Calculated properties

transition-state theory on r2SCAN+rVV10 predicts that the reaction [CH3S]* + HfCp(NMe2)3 → NMe2* + [CH3S]Hf(C5H5)(NMe2)2 (HfCp(NMe2)3 = (cyclopentadienyl)tris(dimethylamido)hafnium) at a full inhibitor layer of methanethiol (bound by MeSH → CH3S* + ½ H2; 8.1 per nm²) on clean tungsten (110) surface (supercell area 1.48 nm², p_gas = 10 Pa) (remark: not checked against measurements; from a constrained structure, not a true saddle; with estimated vibrations) has a log10 of the attempt frequency for reaction from the adsorbed state in s⁻¹ at 250 °C of 8.2 and a log k (base 10, k in s⁻¹) for the surface reaction from the adsorbed state at 250 °C of -47.1.

transition-state theory on r2SCAN+rVV10 predicts that the reaction [C7H5O]* + Hf(NMe2)4 → NMe2* + [C7H5O]Hf(NMe2)3* (Hf(NMe2)4 = tetrakis(dimethylamido)hafnium) at a full inhibitor layer of benzaldehyde (bound by benzaldehyde → C7H5O* + ½ H2; 2.5 per nm²) on clean ruthenium (0001) surface (supercell area 1.57 nm², p_gas = 10 Pa) (remark: not checked against measurements; from a constrained structure, not a true saddle; with estimated vibrations) has a log10 of the attempt frequency for reaction from the adsorbed state in s⁻¹ at 250 °C of 8.6 and a log k (base 10, k in s⁻¹) for the surface reaction from the adsorbed state at 250 °C of -11.9.

transition-state theory on r2SCAN+rVV10 gives the reaction Ru(CO)3(tmm·H)* + H2 → RuH(CO)3* + tmm·H2 on amorphous Al2O3 with 7.2 OH per nm², carrying the product of O-H* + Ru(tmm)(CO)3 → O-Ru(CO)3(tmm·H)* (1.11 nm² cell, gas at 10 Pa) (remark: not checked against measurements; one patch of a glass that a learned potential made; the precursor's own reaction is doubtful; the slab has a lower form) a log10 of the attempt frequency for reaction from the adsorbed state in s⁻¹ at 250 °C of 11.3 and a log k (base 10, k in s⁻¹) for the surface reaction from the adsorbed state at 250 °C of -1.5.

transition-state theory on r2SCAN+rVV10 predicts that the reaction O-H* + Hf(NMe2)4 → O-Hf(NMe2)3* + HNMe2 (Hf(NMe2)4 = tetrakis(dimethylamido)hafnium) at a full inhibitor layer of butylphosphonic acid (bound by BuPO3H2 + OH* → PC4H10O3* + H2O; 4.5 per nm²) on hydroxylated monoclinic ZrO2 (-111) surface with a bridging OH density of 4.5 nm⁻² (supercell area 1.33 nm², p_gas = 10 Pa) (remark: not checked against measurements; from a constrained structure, not a true saddle; the reference layer relaxed to a lower form; with estimated vibrations) has a log10 of the attempt frequency for reaction from the adsorbed state in s⁻¹ at 250 °C of 7.1 and a log k (base 10, k in s⁻¹) for the surface reaction from the adsorbed state at 250 °C of -98.2.